Simulation summary

Compound, Case, Functional, Remark, Result
clean W(110) surface, "reaction [C4H9S]* + Mo(C6H6)2 → [C4H9S]Mo(C6H6)* + C6H6 at a full inhibitor layer of butanethiol (bound by BuSH → C4H9S* + ½ H2; 6.1 per nm²), less one molecule per cell,, 1.48 nm² supercell, gas pressure 10 Pa", transition-state theory on rev-vdW-DF2//r²SCAN+rVV10, "not checked against measurements; from a constrained structure, not a true saddle; the reference layer relaxed to a lower form; the top is only an upper limit; the top may be a constrained point on the way into the layer; with estimated vibrations", "log10 of the surface reaction rate constant relative to the adsorbed state, k in s⁻¹, T = 250 °C -23.0"
a-HfO₂ with a surface OH coverage of 6.7 per nm², "reaction O-H* + HfCl4 → O-HfCl3* + HCl at a full inhibitor layer of FC6H4NH2 (bound by FC6H4NH2 + OH* → C6H5NF* + H2O; 3.3 per nm²), cell footprint 1.19 nm²", optB88-vdW//r²SCAN+rVV10, not checked against measurements; one patch of a glass that a learned potential made, ΔE_rxn (separated reactants → separated products) -0.35 eV
amorphous Al2O3 with 7.2 OH per nm², "reaction O-H* + Ru(acac)2(CO)2 → O-Ru(acac)(CO)2* + Hacac (Ru(acac)2(CO)2 = bis(acetylacetonato)dicarbonylruthenium), 2.22 nm² cell, gas at 10 Pa", transition-state theory on r²SCAN+rVV10, this method missed its lab check on sticking probabilities; one patch of a glass that a learned potential made; the slab has a lower form, "activation energy of the reaction from the adsorbed state, from the local Arrhenius slope at 250 °C 1.71 eV; lg(A/s⁻¹) for the forward reaction of the adsorbed reactant, T = 250 °C 14.1; log10 of the surface reaction rate constant relative to the adsorbed state, k in s⁻¹, T = 250 °C -2.3; log10(k_rev/s⁻¹) at 250 °C 5.6; log10 of the reaction probability at 250 °C -11.0"
hydroxylated hexagonal La₂O₃(0001) (10.0 OH/nm²), "reaction [C6H6N]* + MoO2Cl2 → Cl* + [C6H6N]MoO2Cl at a full inhibitor layer of aniline (bound by aniline + OH* → C6H6N* + H2O; 3.3 per nm²), less one molecule per cell,, cell footprint 1.20 nm²", r²SCAN+rVV10, "not checked against measurements; the slab has a lower form; the surface has many forms, and lower ones may exist", ΔE_rxn (separated reactants → separated products) -0.84 eV
bare TiN(100), "reaction Ru(EtCp)(NC4H4) → C11H12NRu* + H* (by C-H scission, on the surface's metal atoms; Ru(EtCp)(NC4H4) = (ethylcyclopentadienyl)(pyrrolyl)ruthenium) at a full inhibitor layer of bis(dimethylamino)dimethylsilane (bound by SiMe2(NMe2)2 → SiC4H12N* + C2H6N*; 1.1 per nm²), 1.78 nm² cell", optB88-vdW//r²SCAN+rVV10, not checked against measurements; an unconfirmed saddle; its electronic state is in doubt, activation barrier from the adsorbed state 1.79 eV
clean Cu(111) surface, "RuO4 adsorbed on a full inhibitor layer of octylphosphonic acid (bound by OctPO3H2 → PC8H18O3* + ½ H2; 5.4 per nm²), less one molecule per cell,, cell footprint 1.48 nm²", rev-vdW-DF2//r²SCAN+rVV10, not checked against measurements; it binds more strongly between the inhibitors; the reference layer relaxed to a lower form, "molecular adsorption energy, E(surface + molecule) − E(surface) − E(molecule) -0.45 eV"
a-Si₃N₄ with 4.3 NH₂/nm² and 4.3 NH/nm², "reaction [C9H21NO3Si]H* + Hf(NMe2)4 → [C9H21NO3Si]Hf(NMe2)3* + HNMe2 (Hf(NMe2)4 = tetrakis(dimethylamido)hafnium) at a full inhibitor layer of (3-aminopropyl)triethoxysilane (bound by APTES → SiC9H22NO3* + H*; 1.7 per nm²), less one molecule per cell,, 1.16 nm² supercell, gas pressure 10 Pa", transition-state theory on r²SCAN+rVV10, not checked against measurements; its edge-sharing tetrahedra may be unusually reactive; one patch of a glass that a learned potential made; the slab has a lower form; with estimated vibrations, "log10 of the site-normalised net rate (s⁻¹) at 150 °C, parallel reactions not considered -14.8; log10 of the site-normalised net rate (s⁻¹) at 250 °C, parallel reactions not considered -13.5; log10 of the site-normalised net rate (s⁻¹) at 350 °C, parallel reactions not considered -12.6"
clean Co(0001) surface, "reaction Mo(NtBu)2(NMe2)2 → Mo(NtBu)2(NMe2)* + NMe2* (Mo(NtBu)2(NMe2)2 = bis(tert-butylimido)bis(dimethylamido)molybdenum), 1.47 nm² supercell, gas pressure 10 Pa", transition-state theory on rev-vdW-DF2//r²SCAN+rVV10, "this method missed its lab check on sticking probabilities; crowded by its periodic images; from a constrained structure, not a true saddle; with estimated vibrations", "log10 of the site-normalised net rate (s⁻¹) at 150 °C, parallel reactions not considered 4.2; log10 of the site-normalised net rate (s⁻¹) at 250 °C, parallel reactions not considered 4.1; log10 of the site-normalised net rate (s⁻¹) at 350 °C, parallel reactions not considered 4.1; log10 of the site-normalised net rate (s⁻¹) at 450 °C, parallel reactions not considered 2.7"
"methylated amorphous SiO2 (a model of SiOCH), with 2.8 Si-CH3 and 1.4 OH per nm², carrying the product of O-H* + Mo(PhEt)2 → O-Mo(PhEt)(PhEt·H)*", "reaction Mo(PhEt)(PhEt·H)* + H2 → Mo(PhEt·H)(H2)* + PhEt (with the co-reactant's H-H bond parted), 1.45 nm² cell, gas at 10 Pa", transition-state theory on r²SCAN+rVV10, "not checked against measurements; a lower path may exist; an approximate top, which may be no true saddle; its electronic state is in doubt; one patch of a glass that a learned potential made; the precursor's own reaction is doubtful; the slab may have a lower form; with estimated vibrations", "lg(A/s⁻¹) for the forward reaction of the adsorbed reactant, T = 250 °C 10.8; log10 of the surface reaction rate constant relative to the adsorbed state, k in s⁻¹, T = 250 °C -0.7"
Si₀.₅Ge₀.₅(100)-(2×1):H (1 H per dimer atom), "reaction MoCl5 → MoCl4* + Cl* (opening one of the surface's Si-Ge bonds), cell footprint 1.22 nm²", optB88-vdW//r²SCAN+rVV10, not checked against measurements; one random arrangement of the alloy; other bonds change too, "annealed-surface reaction energy, separated reactants to adsorbed products -1.15 eV"
bare Ru(0001), "reaction AlH3(NMe3) → AlH2(NMe3)* + H* (AlH3(NMe3) = trihydrido(trimethylamine)aluminium) at a full inhibitor layer of butanethiol (bound by BuSH → C4H9S* + ½ H2; 5.7 per nm²), 1.57 nm² cell", rev-vdW-DF2//r²SCAN+rVV10, "not checked against measurements; other bonds change too; the inhibitors move aside, over an unknown barrier", "reaction energy with the products still adsorbed, referenced to the separated reactants 0.12 eV"
silicon (100)-(2×1) surface in which every dimer carries one NH₂ group and one hydrogen atom (NH₂ always on the same side of the row), "reaction N-H* + HfCl4 → N-HfCl3* + HCl at a full inhibitor layer of butanethiol (bound by BuSH + NH2* → C4H9S* + NH3; 3.4 per nm²), less one molecule per cell,, 1.18 nm² supercell, gas pressure 10 Pa", transition-state theory on r²SCAN+rVV10, "not checked against measurements; from a constrained structure, not a true saddle; with estimated vibrations", "log10 of the site-normalised net rate (s⁻¹) at 150 °C, parallel reactions not considered -4.2; log10 of the site-normalised net rate (s⁻¹) at 250 °C, parallel reactions not considered -1.4; log10 of the site-normalised net rate (s⁻¹) at 350 °C, parallel reactions not considered -1.1"